Calculated properties

Task: estimate the rev-vdW-DF2//r²SCAN+rVV10 result for the etch step (*O)3SiF + HF(g) + H2O(g) → (*O)2SiF2 + *OH + H2O(g) (HF breaking the Si-O back bond, with H2O as the proton's relay; biaxially strained by -2%) on α-cristobalite SiO2(101) at a single-silanol coverage of 4.9 groups/nm² (supercell cross-section 1.57 nm²) (remark: r2SCAN+rVV10 missed its lab check on barriers).
Answer: ΔE‡ relative to the adsorbed reactants 1.33 eV, energy of the transition state with respect to the infinitely separated reactants 0.07 eV and transition-state energy relative to the adsorbed products 0.42 eV

Task: estimate the r²SCAN+rVV10 result for the etch step (*Ge)2(*GeH)Ge• + NF3(g) → (*Ge)2(*GeH)GeF + NF2(g) (the dangling bond taking F from NF3) on (100) germanium with a 2×1 dimer reconstruction and every dimer atom singly H-terminated (supercell cross-section 1.28 nm²) (remark: this method missed its lab check on barriers; semilocal DFT tends to lower or remove radicals' barriers).
Answer: ΔE‡ relative to the adsorbed reactants 0.18 eV, energy of the transition state with respect to the infinitely separated reactants 0.02 eV, transition-state energy relative to the adsorbed products 2.46 eV and effective activation energy Ea,eff (largest rise from any state to any subsequent state, desorption included) 0.18 eV